ordered Hf₀.₅Zr₀.₅S₂ (C2/m, monoclinic), ultrathin sheet, 2 monolayers by HSE06+D3 -> cleaving energy 0.25 J/m2
MnNi₃ (0001) surface (R-3m, rhombohedral), 10.1 Å thick film by HSE06 (remark: doubtful) -> WF 4.02 eV
TiSnPt₂Se₈ (P3m1, trigonal), neutral antisite titanium on the platinum sublattice (TiPt) (site 1 of 2), pure-element reservoirs, 36-atom supercell by r2SCAN+D3(BJ) -> formation energy -1.79 eV
NbWMoSe₆ (Cm, monoclinic) by rev-vdW-DF2 -> near-Fermi-level density of states (DOS, window half-width ≈ 0.2 eV) 0.421 states/eV per atom
Al₂SiS (110) surface (I-42d, tetragonal), 15.7 Å thick film by PBEsol -> E_vac − E_VBM 5.13 eV
Co₄Ni₃ (100) surface (Immm, orthorhombic), 4.9 Å thick film by PBEsol -> E_surf 2.84 J/m2
Ga₆AlP₅As₂ (P1, triclinic), zinc atom occupying a gallium lattice site (ZnGa) (site 5 of 6), sublattice concentration 1/12 by AM05 -> calculated largest spacing between adjacent energy levels near the Fermi level 1.362 eV, calculated HOMO-LUMO gap 0.000 eV
Ac₂CoCuO₆ (C2/m, monoclinic) by PBEsol -> near-Fermi-level density of states (DOS, window half-width ≈ 0.4 eV) 0.586 states/eV per atom, spin polarization ratio near the Fermi energy -62.23 %, maximum local spin moment 1.038 μ_B
ZrS₃ (P2₁/m, monoclinic), cobalt atom occupying a sulfur lattice site (CoS) (site 1 of 3), sublattice concentration 1/24 by vdW-DF-C09 (remark: doubtful: it includes the strain energy of another functional's geometry) -> energy of substitution 2.09 eV
SrSnS₂ (100) surface (P2₁/m, monoclinic), 4.2 Å thick film by SCAN+rVV10 -> E_vac − E_VBM 4.61 eV
YMn₃Al₄O₁₂ (Im-3, cubic) by mTASK (remark: not the ground state) -> magnetic moment 0.60 μB/atom
Zr₃S₂Te₄ (P3m1, trigonal), niobium atom occupying a zirconium lattice site (NbZr) (site 2 of 3), sublattice concentration 1/12 by rev-vdW-DF2 (remark: doubtful: it includes the strain energy of another functional's geometry) -> energy of substitution 1.58 eV
FeCo₈ (C2/m, monoclinic) by BEEF-vdW -> magnetic moment 1.72 μB/atom
ZnGa₂SnO₆ (P-3m1, trigonal), neutral antisite tin on the gallium sublattice (SnGa), pure-element reservoirs, 40-atom supercell by PBEsol+D3(BJ) (remark: doubtful: it includes the strain energy of another functional's geometry) -> formation energy 1.75 eV
LaPd₃In₂ (P6₃/mmc, hexagonal) by r2SCAN+SOC -> near-Fermi-level density of states (DOS, window half-width ≈ 0.4 eV) 0.497 states/eV per atom
H₆AlO₄I (C2/c, monoclinic), tin atom occupying an aluminum lattice site (SnAl), sublattice concentration 1/4 by r2SCAN -> energy of substitution 6.06 eV
TiPdAu₂ (Pmmn, orthorhombic) by PBEsol -> near-Fermi-level density of states (DOS, window half-width ≈ 0.2 eV) 0.625 states/eV per atom
AlPSe3 (R3), sheet, 1 layer by HSE06+D3(BJ) (remark: doubtful) -> E_vac − E_VBM 4.88 eV
Ca₆SeS₅ (C2/m, monoclinic) by HSE06 -> E_f -2.28 eV per atom
Cr₄AgZnTe₅Se₃ (Cm, monoclinic) by PBEsol -> calculated band gap Eg 0.00 eV
YNi₂GeP (I4mm, tetragonal), neutral antisite yttrium on the nickel sublattice (YNi), pure-element reservoirs, 25-atom supercell by LDA (remark: doubtful: it includes the strain energy of another functional's geometry) -> formation energy 1.86 eV
hexagonal Laves phase Be₂Re (10-10) surface, 3.8 Å thick film by HISS -> near-Fermi-level density of states (DOS, window half-width ≈ 0.2 eV) 0.259 states/eV per atom
ordered AlAs₀.₇₅Sb₀.₂₅ (P3m1, trigonal), neutral interstitial aluminum (Alᵢ), 64-atom simulation cell by rMS-RPBEl -> calculated largest spacing between adjacent energy levels near the Fermi level 0.799 eV, calculated HOMO-LUMO gap 0.000 eV
TiTa (100) surface (P4/nmm, tetragonal), 14.7 Å thick film by LDA -> near-Fermi-level density of states (DOS, window half-width ≈ 0.2 eV) 1.614 states/eV per atom
ZrSn3S6Se2 (P3m1), Sb substituting for Se (next to 3 Zr), 1 in 6 by LDA (remark: doubtful: it includes the strain energy of another functional's geometry) -> energy of substitution 2.50 eV
YSI (Pmmn, orthorhombic), ultrathin sheet, 1 monolayer by HISS -> electron affinity χ 3.45 eV
WSi₂O₆ (001) surface (C2/c, monoclinic), 4.8 Å thick film by PBEsol -> E_surf 1.36 J/m2
ordered AlAs₀.₈Sb₀.₂ (Imm2, orthorhombic), neutral antisite antimony on the aluminum sublattice (SbAl) (next to 4 As), 30-atom simulation cell by DD-r2SCANH -> calculated HOMO-LUMO gap 0.719 eV
Cs₂SiS₃ (C2/m, monoclinic), neutral antisite sulfur on the silicon sublattice (SSi), pure-element reservoirs, 36-atom supercell by HSE06 -> formation energy 4.43 eV
CdSn7O8 (Pmm2), neutral O vacancy (site 2 of 5), 32-atom cell, from the pure elements by HSE06 (remark: doubtful: it includes the strain energy of another functional's geometry) -> formation energy 2.66 eV
BaAu3Ge (C2/m), Ni substituting for Au (4-fold site), 1 in 18 by PBEsol -> energy of substitution 0.49 eV
La₂ScRh₄Ge₃ (C222, orthorhombic), arsenic atom occupying a germanium lattice site (AsGe) (5-fold site), sublattice concentration 1/9 by PBEsol -> energy of substitution -0.29 eV